DFT results

Formula & System & Functional & Remark & Result \\
\hline
polar orthorhombic (Pca21) Hf$_{0.5}$Zr$_{0.5}$O$_2$ with Ce on 6.25% of the cation sites & (001) film at -3% biaxial strain, one quasi-random Hf15Zr15Ce2O64 cell, lowest unconstrained path found for polarization reversal in 32 formula units & DFT (LDA) & not checked against measurements; the path passes a structure below both polar states & polarization switching barrier 31.5 meV per formula unit \\
the gas-phase dissociation n-C4F9 → n-C3F7 + CF2 & parent molecule: nonafluorobutyl radical & ωB97M-V//ωB97X-D3(BJ) & not checked against measurements & bond dissociation energy at 0 K 2.15 eV \\